compound  system  theory  work function [eV]
Nb2Co3Sn  (10-10) film, about 9 Å thick (on the ordered crystal's own axes), with Pt for the outermost Co  HSE06  4.7